At the LAK on r2SCAN geometries level, an O atom (bonded to 2 In, 1 Ga and 1 Zn; 2.51 Å from the defect) at interstitial H (charge +1; as a hydroxyl; nearest metals Zn at 2.3 Å, Zn at 2.4 Å, In at 2.6 Å, Zn at 2.7 Å and Ga at 2.9 Å) in low-density a-InGaZnO4 model with ρ = 4.75 g·cm⁻³ (remark: such values missed their lab check; a learned potential made the glass) shows a nuclear quadrupole coupling constant C_Q of ¹⁷O of -2.89 MHz.